Simulation summary

Sn2Cd3SSe4 (R3m), on the lattice of Sn2Ge3SSe4 | HSE06 (remark: doubtful) | computed band gap 0.42 eV
InGa3P2As2 (P3m1, no. 156), under 2 GPa pressure | PBEsol (remark: without LO-TO splitting) | top zone-centre optical mode 374 cm⁻¹
CsAlC2S3O3 (P1) | PBEsol | formation energy per atom -1.09 eV per atom
SrRu2S4O2 (C2, no. 5), -2% isotropic strain within the (001) plane | r2SCAN (remark: without LO-TO splitting) | top zone-centre optical mode 586 cm⁻¹